4H-silicon carbide in No. 186, molybdenum at the silicon position, 4H, Si(k) site, charge state +1, 1 unpaired electron | r2SCAN + T-matrix (remark: not checked against measurements; the defect's scattering is probably a little low; a charged defect's resonance can depend on the cell's size; leaves out scattering by the defect's spin or reorientation; rough, as its electronic state depends on the k-points) | frequency of the lowest phonon-scattering resonance, sharp or broad, determined from scattering phase shifts 4.1 THz